Simulation summary

amorphous InGaZnO4, Ga atom (bonded to 5 O; to 4 O without the defect; 3.34 Å from the defect) at an O vacancy holding two H (charge 0; as two H on metals; the missing O was bonded to 1 Ga and 2 Zn; nearest metals Zn at 1.5 Å, Zn at 2.7 Å, Zn at 2.8 Å, Zn at 3.5 Å and Ga at 3.5 Å) | DFT (r2SCAN) (remark: not checked against measurements; a learned potential made the glass; the structure isn't a minimum in HSE06; includes a lasting rearrangement of the glass; with the core hole its sign may differ) | initial-state Ga 1s core-level binding energy shift relative to the Ga average in the defect-free film -0.06 eV | initial-state gallium 1s core-electron binding energy minus that of the same atom without the defect -0.01 eV
amorphous Ga2O3, Ga atom (bonded to 4 O; 3.07 Å from the defect) at interstitial H (charge -1; as H on metal; nearest metals Ga at 1.5 Å, Ga at 3.0 Å, Ga at 3.1 Å, Ga at 3.1 Å and Ga at 3.2 Å) | DFT (r2SCAN) (remark: not checked against measurements; a learned potential made the glass; usually not the lowest form at this charge; without the cell's charged background, about 0.2 eV higher per unit of positive charge; with the core hole its sign may differ) | initial-state Ga 1s core-level binding energy shift relative to the Ga average in the defect-free film 0.29 eV | initial-state gallium 1s core-electron binding energy minus that of the same atom without the defect 0.08 eV
amorphous oxide with a metal composition of In:Ga:Zn = 1:3:2, Ga atom (bonded to 4 O; 3.80 Å from the defect) at interstitial H (charge +1; as a hydroxyl; nearest metals Zn at 2.4 Å, In at 2.4 Å, Zn at 2.5 Å, Zn at 2.7 Å and Zn at 2.7 Å) | DFT (r2SCAN) (remark: not checked against measurements; a learned potential made the glass; without the cell's charged background, about 0.2 eV higher per unit of positive charge; with the core hole its sign may differ) | initial-state Ga 1s core-level binding energy shift relative to the Ga average in the defect-free film 0.14 eV | initial-state gallium 1s core-electron binding energy minus that of the same atom without the defect 0.08 eV